First-principles data

La2TbAg in Imm2 was studied in HSE03 (remark: not the ground state), where its density of states within about 0.2 eV of the Fermi level equals 0.971 states/eV per atom, its spin polarisation near the Fermi level equals -4.69 % and its largest spin moment on one atom equals 6.209 μB.

AlCaCl6 in #225 was studied in HSE03, where its density of states within about 0.2 eV of the Fermi level equals 1.009 states/eV per atom.

Within DFT (r2SCAN), ZnIr7 in #225 (remark: doubtful) is found to have a density of states within about 0.2 eV of the Fermi level of 0.690 states/eV per atom.

Within DFT-PBEsol, CuAg4CoW2 in #123 (on the lattice of W2CoPt4Cu) is found to have a density of states within about 0.2 eV of the Fermi level of 1.074 states/eV per atom, a spin polarisation near the Fermi level of -23.13 % and a largest spin moment on one atom of 1.726 μB.

ZnAg2IrSc4 in #166 (at 8 GPa) was studied in DFT-PBEsol, where its density of states within about 0.2 eV of the Fermi level equals 0.710 states/eV per atom.

CuIr5 in #123 was studied in DFT (LDA), where its density of states within about 0.2 eV of the Fermi level equals 0.957 states/eV per atom.

NbS (niobium monosulfide) in #187 (+0.75% biaxial strain in the (0001) plane) was studied in rSCAN, where its density of states within about 0.2 eV of the Fermi level equals 0.619 states/eV per atom and its mean Fermi velocity equals 5.604 10⁵ m/s.

MoVS2Se2 in #12 was studied in rev-vdW-DF2, where its density of states within about 0.2 eV of the Fermi level equals 0.510 states/eV per atom.

V2NiCoAs4 in #164 was studied in DFT (r2SCAN), where its density of states within about 0.2 eV of the Fermi level equals 0.605 states/eV per atom.

ordered W0.5Mo0.5IrRu2 in #38 (on the lattice of WMoIr2Co4) was studied in hybrid DFT (HSE06), where its density of states within about 0.2 eV of the Fermi level equals 0.345 states/eV per atom.

Within DFT (r2SCAN), CuSnO2 in #11 is found to have a density of states within about 0.2 eV of the Fermi level of 0.437 states/eV per atom.

InAl3PBi3 in #25 was studied in hybrid DFT (HSE06), where its density of states within about 0.2 eV of the Fermi level equals 0.013 states/eV per atom.